DFT results

Calculations on monoclinic GaZnAgSe$_3$ [No. 8] with r2SCAN+rVV10 yield a calculated band-gap energy of 0.6 eV.